DFT results

At the DFT-HSE06 level, GeMg₄N₄ (P1̄) shows an energy of the cheapest swap of two unlike atoms of 1.70 eV.
At the DFT-r2SCAN level, MnSiZr (Pnma) shows an energy of the cheapest swap of two unlike atoms of 2.86 eV.
According to r2SCAN+rVV10, As₄Ba₃Si₂ (C2/c) has an energy of the cheapest swap of two unlike atoms of 2.16 eV.
At the DFT-r2SCAN level, AlFe₃Mn₄ (Cm) (elements: metals) shows an energy of the cheapest swap of two unlike atoms of -0.09 eV.